rev-vdW-DF2 run on H atom adsorbed on Mo(321) at a H precoverage of 7.8 nm⁻², in-plane cell area 1.67 nm² (remark: this method missed its lab check on clean surfaces) finished: formation energy (against H2(g)) = -0.70 eV